First-principles data

Within ωB97M-V//ωB97X-D3(BJ), the gas-phase dissociation BMe(OEt)⁻ → B(OEt) + CH3⁻ (remark: not checked against measurements) is found to have a dissociation energy at 0 K of 2.42 eV. Within ωB97M-V//ωB97X-D3(BJ), the gas-phase dissociation Cu(thd)⁺ → Cu + thd⁺ (rearranged) (thd: 2,2,6,6-tetramethyl-3,5-heptanedionato) (remark: not checked against measurements; the double hybrid and the other functionals disagree) is found to have a dissociation energy at 0 K of 1.99 eV. Within ωB97M-V//ωB97X-D3(BJ), the gas-phase dissociation RuClBr3⁺ → RuBr3⁺ + Cl (remark: not checked against measurements; a ground state's spin is unsure) is found to have a dissociation energy at 0 K of 2.38 eV. Within ωB97M-V//ωB97X-D3(BJ), the gas-phase dissociation AcOnBu⁻ (in loosely held pieces) → CH3CH2CH2CH2OCO + CH3⁻ (parent molecule: butyl acetate) (remark: not checked against measurements; the ion is at best metastable) is found to have a dissociation energy at 0 K of 3.75 eV. the unimolecular decomposition GaHF⁻ → F⁻ + GaH in vacuum was studied in ωB97M-V//ωB97X-D3(BJ) (remark: not checked against measurements), where its dissociation energy at 0 K equals 2.36 eV. the gas-phase dissociation of the loosely bound MoO2Cl2(AsH3)⁻ complex into MoO2Cl(AsH3)⁻ and Cl was studied in ωB97M-V//ωB97X-D3(BJ) (remark: not checked against measurements; a ground state's spin is unsure), where its dissociation energy at 0 K equals 4.29 eV. Within ωB97M-V//ωB97X-D3(BJ), PF3 neutral loss (Cr(PF3)3⁻ → Cr(PF3)2⁻, gas phase) (remark: not checked against measurements; a ground state's spin is unsure) is found to have a dissociation energy at 0 K of 1.34 eV. the BCl2 + CF3⁺ product channel in the gas-phase dissociation of B(CF3)Cl2⁺ was studied in ωB97M-V//ωB97X-D3(BJ) (remark: not checked against measurements), where its dissociation energy at 0 K equals 2.13 eV. the gas-phase dissociation In(MeCp)Me2⁻ (rearranged) → InMe2⁻ + MeCp was studied in ωB97M-V//ωB97X-D3(BJ) (remark: not checked against measurements), where its dissociation energy at 0 K equals 1.79 eV. the gas-phase dissociation Si(OMe)2(OtBu)⁻ → Si(OMe)2 + OtBu⁻ was studied in ωB97M-V//ωB97X-D3(BJ) (remark: not checked against measurements), where its dissociation energy at 0 K equals 2.44 eV. the NbCl2⁻ + Cl dissociation channel of isolated NbCl3⁻ was studied in ωB97M-V//ωB97X-D3(BJ) (remark: not checked against measurements; a ground state's spin is unsure), where its dissociation energy at 0 K equals 5.02 eV. Within ωB97M-V//ωB97X-D3(BJ), the gas-phase dissociation Si(O)HMe⁺ → SiHMe⁺ + O (remark: not checked against measurements; the ion is at best metastable) is found to have a dissociation energy at 0 K of 4.84 eV. the gas-phase dissociation Ga(SMe)3⁺ → Ga(SMe)2⁺ + SMe was studied in ωB97M-V//ωB97X-D3(BJ) (remark: not checked against measurements), where its dissociation energy at 0 K equals 1.41 eV. Within ωB97M-V//ωB97X-D3(BJ), the gas-phase dissociation IrMe(CO)3⁺ → Ir(CO)3⁺ + CH3 (remark: not checked against measurements) is found to have a dissociation energy at 0 K of 2.16 eV. the gas-phase dissociation TeOF⁺ → TeO + F⁺ was studied in ωB97M-V//ωB97X-D3(BJ) (remark: not checked against measurements), where its dissociation energy at 0 K equals 11.66 eV. the gas-phase dissociation AlMe(nBu)⁺ → Al(nBu) + CH3⁺ was studied in ωB97M-V//ωB97X-D3(BJ) (remark: not checked against measurements), where its dissociation energy at 0 K equals 6.09 eV. the gas-phase dissociation SiF2(OMe)⁻ → SiF(OMe)⁻ + F was studied in ωB97M-V//ωB97X-D3(BJ) (remark: not checked against measurements), where its dissociation energy at 0 K equals 6.59 eV. Within ωB97M-V//ωB97X-D3(BJ), the gas-phase dissociation SiHBr2⁺ → SiBr2⁺ + H (remark: not checked against measurements) is found to have a dissociation energy at 0 K of 3.61 eV. Within ωB97M-V//ωB97X-D3(BJ), the gas-phase dissociation SnMe3(NC4H8)⁺ → SnMe3 + NC4H8⁺ (rearranged) (ligand: pyrrolidino) (remark: not checked against measurements) is found to have a dissociation energy at 0 K of 1.12 eV. Within ωB97M-V//ωB97X-D3(BJ), the gas-phase dissociation SiH2Cl2⁺ → SiHCl2 + H⁺ (remark: not checked against measurements) is found to have a dissociation energy at 0 K of 6.13 eV. the gas-phase dissociation TaF5(NH3)⁺ (in loosely held pieces) → TaF4(NH3)⁺ + F was studied in ωB97M-V//ωB97X-D3(BJ) (remark: not checked against measurements), where its dissociation energy at 0 K equals 2.04 eV. the gas-phase dissociation ClF5⁺ → ClF4 + F⁺ was studied in ωB97M-V//ωB97X-D3(BJ) (remark: not checked against measurements), where its dissociation energy at 0 K equals 6.60 eV. the gas-phase dissociation BMe2(NCO)⁺ → BMe2 + NCO⁺ was studied in ωB97M-V//ωB97X-D3(BJ) (remark: not checked against measurements), where its dissociation energy at 0 K equals 7.65 eV. the gas-phase dissociation Hf(OMe)3(SMe)⁺ → Hf(OMe)3⁺ + SMe was studied in ωB97M-V//ωB97X-D3(BJ) (remark: not checked against measurements), where its dissociation energy at 0 K equals 1.82 eV. Within ωB97M-V//ωB97X-D3(BJ), the gas-phase dissociation ZrCp(NH2)2⁺ → Zr(NH2)2⁺ + Cp (remark: not checked against measurements) is found to have a dissociation energy at 0 K of 4.98 eV. the Si(SiH3)⁻ + H dissociation channel of isolated SiH3SiH⁻ was studied in ωB97M-V//ωB97X-D3(BJ) (remark: not checked against measurements), where its dissociation energy at 0 K equals 3.11 eV. the reaction ZrH2Cl2⁺(g, rearranged) → ZrHCl2⁺(g) + H(g) was studied in ωB97M-V//ωB97X-D3(BJ) (remark: not checked against measurements), where its dissociation energy at 0 K equals 2.24 eV. Within ωB97M-V//ωB97X-D3(BJ), the unimolecular decomposition CHBrI⁻ → Br⁻ + CHI in vacuum (remark: not checked against measurements; a ground state's spin is unsure) is found to have a dissociation energy at 0 K of 1.56 eV. the gas-phase dissociation AlF3(SMe2)⁺ (in loosely held pieces) → AlF2(SMe2) + F⁺ was studied in ωB97M-V//ωB97X-D3(BJ) (remark: not checked against measurements), where its dissociation energy at 0 K equals 14.96 eV. the gas-phase dissociation GaMe3(SMe2)⁻ (in loosely held pieces) → GaMe2(SMe2)⁻ (as loosely held pieces) + CH3 was studied in ωB97M-V//ωB97X-D3(BJ) (remark: not checked against measurements), where its dissociation energy at 0 K equals 2.63 eV. Within ωB97M-V//ωB97X-D3(BJ), the gas-phase dissociation POBr⁻ → PBr⁻ + O (remark: not checked against measurements) is found to have a dissociation energy at 0 K of 6.70 eV. Within ωB97M-V//ωB97X-D3(BJ), the dissociation of gaseous RuCl(CO)4⁺ into Ru(CO)4 and Cl⁺ (remark: not checked against measurements) is found to have a dissociation energy at 0 K of 8.41 eV.